Compound	Case	Functional	Remark	Formation energy from 0.667 MgO (rock salt) + 0.333 BeO (wurtzite) [meV per formula unit]
superlattice of alternating (001) layers of rock-salt MgO and BeO	4 and 2 cation planes in turn, stress-free	r2SCAN+rVV10	not checked against measurements; the rock-salt cell is probably only metastable	261.1